V4O2H7F [#1]; PET-OMat-S (machine-learned potential) (remark: doubtful: the cell and its end members may not have kept one structure); formation energy referenced to the C2/c phases of V2OF4 and V2OH4 25.75 meV/atom
V2OH2F2 [#15]; r2SCAN+rVV10 (remark: doubtful: the cell and its end members may not have kept one structure); formation energy referenced to the C2/c phases of V2OF4 and V2OH4 35.57 meV/atom